When the Sr-Mg-Pd-Zn compound SrMgPdZn (space group R3m) is calculated with DFT (PBEsol), the DOS near EF (about ±0.4 eV) is 0.494 states/eV per atom. When a Si-on-Ga substitution (next to 1 As and 3 P) in In4Ga2P3As3 (space group Pm) (1 of 4 replaced) is calculated with r2SCAN meta-GGA, the a-axis lattice constant is 7.143 Å, the lattice parameter b is 4.176 Å, the lattice parameter c is 10.11 Å, the average nearest-neighbor distance at the 4-coordinate dopant site is 2.369 Å and the change in average atomic volume is -0.185 %. When MgCd2Hg2Te5 (magnesium cadmium mercury telluride) (space group Imm2) is calculated with PET-OMAD-S (machine-learned potential), the mean atomic volume is 34.2 Å³/atom. When the (11-20) surface of ZrNi2Sn (space group P63/mmc) (10.6 Å film) is calculated with HSE06 hybrid DFT (remark: doubtful: it includes the strain energy of another functional's geometry), the surface energy γ is 1.85 J/m². We ran HSEsol on the Cd-Mo-Ir compound CdMo11Ir4 (space group P1) (intermediate defect pair) (remark: doubtful: it includes the strain energy of another functional's geometry) and found that its pair binding energy (negative = bound) is 0.434 eV. When the (100) surface of RhAs (space group Pnma) (8.4 Å film) is calculated with DFT-LDA, the WF is 5.07 eV. When CaRhGe3 (space group I4mm) is calculated with optB88-vdW, the DOS near EF (about ±0.4 eV) is 0.372 states/eV per atom. We ran r2SCAN+D3(BJ) on As2SSe2 (space group C2/m) and found that its a-axis lattice constant is 6.426 Å, its lattice parameter b is 3.711 Å, its lattice parameter c is 9.473 Å, its density ρ is 5.129 g/cm³, its average nearest-neighbor distance is 2.617 Å and its average bond length from As to its 6 closest atoms is 2.646 Å. When neutral Cu in an interstitial position in VPt2Se4Te2 (space group C2/m) (relative to the pure elements, supercell of 27 atoms) is calculated with r2SCAN+D3(BJ)-ATM (remark: doubtful: it includes the strain energy of another functional's geometry), the E_form is 0.28 eV. We ran HISS on a nanosheet of PtTa2Se6 (platinum tantalum selenide) (space group C2/m) (1L) and found that its calculated band gap is 0.00 eV. When a Se-on-Zn substitution in Cu2ZnSnS4 (copper zinc tin sulfide) (space group I-42m) (1 of 4 replaced) is calculated with SevenNet-l3i5 (machine-learned potential), the substitution energy E_sub is 2.76 eV. We ran PET-OMat-S (machine-learned potential) on Ag2In2SSe3 (space group C2) and found that its Hill-averaged shear modulus GH is 14.76 GPa, its E_Hill is 39.94 GPa, its largest normal-mode wavenumber at the simulation cell's Brillouin-zone center is 278.5 1/cm, its Voigt-Reuss-Hill Poisson ratio ν_VRH is 0.353, its polycrystalline P-wave velocity is 3.499 km s⁻¹ and its polycrystalline shear wave velocity is 1.668 km s⁻¹. We ran DFT-LDA on a Cu-on-Ni substitution in U-Ni-Zn compound UNi4Zn (space group F-43m) (1 of 16 replaced) and found that its DOS near EF (about ±0.4 eV) is 1.353 states/eV per atom. We ran r2SCAN+SOC on a (11-20) slab of MgHf2C (magnesium hafnium carbide) (space group R3m) (9.8 Å thick film) and found that its calculated band gap is 0.00 eV. When a (1 0 0) slab of Nb-Ir compound Nb8Ir (space group I4/mmm) (9.7 Å thick film) is calculated with vdW-DF2 (remark: doubtful: it includes the strain energy of another functional's geometry), the surface energy γ is 2.50 J/m². When a (1 1 0) slab of Ba2CdP2 (barium cadmium phosphide) (space group Cmc21) (12.9 Å thick film) is calculated with GAM, the calculated smallest direct gap is 0.744 eV. When the (11-20) surface of La2GaAl2Ge (space group P-6m2) (4.3 Å film) is calculated with optB88-vdW, the DOS near EF (about ±0.2 eV) is 0.907 states/eV per atom. When the (100) surface of RhIr2Te6 (space group C2/m) (10.0 Å film) is calculated with DFT-LDA, the DOS near EF (about ±0.2 eV) is 0.492 states/eV per atom. We ran DFT (PBEsol) on a neutral Ti vacancy in TiPd7 (space group Fm-3m) (32-atom cell) and found that its DOS near EF (about ±0.4 eV) is 1.123 states/eV per atom. When the (11-20) surface of Ti4CuGaN2 (space group P-6m2) (7.4 Å film) is calculated with BEEF-vdW (remark: doubtful: it includes the strain energy of another functional's geometry), the surface energy γ is 2.05 J/m². When a Ti-on-Nb substitution (14-fold site) in Ta-Nb-W-Mo compound Ta2Nb2W7Mo (space group P3m1) (1 of 6 replaced) is calculated with PET-MAD-S 1.6 (machine-learned potential), the substitution energy E_sub is -0.28 eV. When Cs2GeCl3Br (space group Fmm2) is calculated with DFT-LDA, the calculated band gap is 1.60 eV. We ran r2SCAN-L on a neutral Ir-on-Si antisite (site 2 of 2) in SrCaIr2Si2 (space group P4mm) (24-atom cell, from the pure elements) (remark: doubtful: it includes the strain energy of another functional's geometry) and found that its E_form is 2.14 eV. We ran DFT-LDA on Mo2V2Se7Te (space group Cm) and found that its DOS near EF (about ±0.4 eV) is 0.326 states/eV per atom, its spin polarisation of the electronic states near the Fermi level is -12.31 % and its maximum local spin moment is 1.036 Bohr magnetons. We ran WC on Sb substituting for S in KNa2PO3S (space group Cm) (1 in 4) and found that its total magnetic moment per cell is 1 Bohr magnetons and its maximum local spin moment is 0.666 Bohr magnetons. We ran HSE06 hybrid DFT on Na4LiRuO4 (sodium lithium ruthenium oxide) (space group C2) and found that its maximum local spin moment is 2.320 Bohr magnetons and its energy of mixing ΔE_mix (reference states: Li5RuO4 and Na5RuO4, both in space group C2/m) is 36.52 meV/atom. We ran evGW0@PBEsol on Os4SiGe3 (space group R3) and found that its optical absorption threshold at 10 per micron is 1.270 eV, its power reflection coefficient at 589 nm is 49.15 %, its refractive index at 589 nm is 5.023, its imaginary refractive index (589 nm) is 1.799, its refractive index at 193 nm is 3.274 and its imaginary refractive index (193 nm) is 2.399. We ran LAK on a Ga-on-Bi substitution in rhombohedral BiAlO3 (space group R3c) (1 of 8 replaced) (remark: doubtful: it includes the strain energy of another functional's geometry) and found that its substitution energy E_sub is 0.04 eV. When a neutral Te vacancy (site 1 of 2) in Pt5S2Se6Te2 (space group Cm) (30-atom simulation cell) is calculated with GFN1-xTB (tight binding), the DOS near EF (about ±0.4 eV) is 0.376 states/eV per atom. When a slab cut parallel to the (001) plane of RuGaO4 (ruthenium gallium oxide) (thickness ≈ 8 Å, indexed as {101} in the underlying tetragonal cell, Se substituted for the outermost O) is calculated with v2-sregTM, the DOS near EF (about ±0.2 eV) is 0.411 states/eV per atom. We ran r2SCAN+SOC on a neutral Cu vacancy in La-Au-Cu compound La2AuCu2 (space group P4/mbm) (30-atom simulation cell) and found that its DOS near EF (about ±0.4 eV) is 0.760 states/eV per atom. We ran CAM-B3LYP on MgPb3S2Se2 (space group R3m) and found that its calculated largest energy gap near the Fermi level is 3.124 eV and its calculated electronic gap between occupied and empty levels is 3.124 eV.